KNaYScSe$_{4}$ in #10; r2SCAN+D3(BJ); heat of formation -1.94 eV atom⁻¹
RbAlS$_{2}$ in #15; PBE0; theoretical energy band gap 5.08 eV
CdZn$_{3}$Te$_{2}$S$_{2}$ in #38; DFT (r2SCAN) (remark: doubtful); ε(0) 10.3
BaPtAu4 in Cmmm, at 2 GPa; optB88-vdW; mean atomic volume 21.5 Å^3/atom
Hf2ZrRh in P4/mmm; HSEsol+SOC; theoretical energy band gap 0.00 eV
GaSc$_{4}$N$_{5}$ in #44; DFT (r2SCAN); wavenumber of the lowest-lying optical phonon at the Brillouin zone centre (negative if imaginary) 109.6 1/cm; mean electronic dielectric constant ε$_{∞}$ 6.073; directionally averaged long-wavelength refractive index 2.464
V2AlC in R-3m; DFT (PBEsol); wavenumber of the lowest-lying optical phonon at the Brillouin zone centre (negative if imaginary) 177.0 1/cm
NbW in Amm2; DFT (LDA) (remark: doubtful); D(E) averaged from about 0.2 eV below to about 0.2 eV above E$_{F}$ 0.636 states/eV per atom